With DD-r²SCAN, we obtain for a carbon divacancy (V_C–V_C) in 3C-SiC (F-43m) (ground-state structure at each charge state q) (remark: not checked against measurements) a relaxation volume for q = +1, E_F at the VBM of -2.8 Å^3, a ΔV_rel (q = +1, E_F = E_C) of -3.1 Å^3, a min. slope of formation energy vs. (001) biaxial tensile strain across orientational variants of the defect, q = +1, E_F = VBM of 27 meV/%, a biaxial strain coefficient of the defect formation energy ((001) plane, tensile positive), highest value over all orientations, charge state +1, Fermi energy at the valence-band edge of 70 meV/%, a dE_f/dε for uniaxial stress ∥ [110] (ε > 0 in tension, q = +1, E_F = E_VBM, min. over orientations) of -99 meV/% and a strain coefficient of the formation energy (tension positive) for uniaxial loading along [110] with free lateral relaxation, most positive over orientations, charge +1, Fermi level at E_V of 173 meV/%.
Calculations on the etch step (*Si)2(*SiH)SiF + HF(g) → (*Si)2SiF2 + *SiH2 (HF breaking the Si-Si dimer bond; doped with P; P in place of a subsurface Si, two bonds from the site) on Si(100)-(2×1), with one H on each dimer atom (1.18 nm² cell) with transition-state theory on HSE06-D3(BJ)//r²SCAN+rVV10 (remark: r2SCAN+rVV10 missed its lab check on barriers; a state is metallic, and so sensitive to the k-mesh; for very heavy doping, and the dopant's effect is uncertain by about 0.1 eV; its electronic state is in doubt) yield a log10 of the reaction rate per free site in s⁻¹ from the gas phase at 1 Torr and 25 °C of -17.2, a log10 of the reaction rate per free site in s⁻¹ from the gas phase at 1 Torr and 250 °C of -8.4, a log10 of the reaction rate per free site in s⁻¹ from the gas phase at 1 Torr and 600 °C of -3.7, a log10 of the rate constant in s⁻¹ for reaction from the adsorbed state at 25 °C of -12.8, a log10 of the rate constant in s⁻¹ for reaction from the adsorbed state at 250 °C of -2.0 and a log10 of the rate constant in s⁻¹ for reaction from the adsorbed state at 600 °C of 3.7.
Calculations on an O atom (neighbours In at 2.09 Å (which has 5 O), In at 2.17 Å (5 O), In at 2.19 Å (5 O); 2.44 Å from the defect) at an O vacancy (charge +2; the missing O was bonded to 4 In; nearest metals In at 2.3 Å, In at 2.4 Å, In at 2.5 Å, In at 2.6 Å and In at 3.6 Å) in amorphous In-Ga-Zn-O (In:Ga:Zn = 3:1:1) with r²SCAN (remark: not checked against measurements; a learned potential made the glass; without the cell's charged background, about 0.2 eV higher per unit of positive charge; with the core hole its sign may differ) yield an O 1s XPS binding energy shift (initial-state approximation) referenced to the mean of all O sites in the defect-free film of 0.41 eV and an initial-state contribution to the O 1s binding energy shift, referenced to the same atom with no defect present of 0.80 eV.
With PBE0-D3(BJ)//ωB97X-D3(BJ), we obtain for the vapor-phase elimination of atomic Cl from GaCl2I to give GaClI (remark: not checked against measurements) a bond cleavage energy at 0 K of 3.97 eV.
Calculations on the reaction Ir(EtCp)* → Ir(cyclo[C(CHCH3)CHCHCHCH])* + H* on Ir(111) with harmonic transition-state theory on RPBE//rev-vdW-DF2 yield a log10 of the rate constant of the forward reaction in s⁻¹ at 200 °C of 4.0, a log10 of the rate constant of the forward reaction in s⁻¹ at 300 °C of 5.5, a log10 of the rate constant of the forward reaction in s⁻¹ at 400 °C of 6.6 and a log10 k_b (s⁻¹ per site, unit coverages) at 300 °C of 10.7.
Calculations on the gas-phase dissociation MoO2Cl(NEt2)⁻ → MoO2Cl + NEt2⁻ with ωB97M-V//ωB97X-D3(BJ) (remark: not checked against measurements) yield a ΔE_diss(0 K) of 4.69 eV.
With r²SCAN+rVV10, we obtain for EtCOOH adsorbed on hydroxylated anatase TiO2(001), with 4.7 terminal OH per nm² (molecular adsorption, coverage 0.78 nm⁻²) (remark: the real surface's reconstruction is left out) a q_ads (Bader, net) of 0.05 e and an adsorption-induced vacuum level shift of -0.58 eV.
With transition-state theory on rev-vdW-DF2//r²SCAN+rVV10 (no better than guessing on published processes), we obtain for the initial uptake of (1,3-cyclohexadiene)(p-cymene)ruthenium with no inhibitor on clean Ru(0001) vs. amorphous TiO2 with 4.1 OH/nm² (under 10 Pa of precursor) (remark: this method missed its lab check on sticking probabilities; first steps on ideal surfaces, not a film's selectivity; one patch of a glass that a learned potential made; the limits are for a further step that takes 1 s or no time; this approach missed its lab check on selectivity; uptake on Ru(0001) may be too high; uptake on TiO2 may be too low) a lower bound on the uptake rate on Ru(0001) relative to that on TiO2 at 150 °C, as log10 of 0.0, a lower bound on the uptake rate on Ru(0001) relative to that on TiO2 at 250 °C, as log10 of 0.6, a lower bound on the uptake rate on Ru(0001) relative to that on TiO2 at 350 °C, as log10 of 1.5, an upper limit of log10 of the uptake rate on Ru(0001) over that on TiO2 at 150 °C of 3.5, an upper limit of log10 of the uptake rate on Ru(0001) over that on TiO2 at 250 °C of 6.7 and an upper limit of log10 of the uptake rate on Ru(0001) over that on TiO2 at 350 °C of 8.9.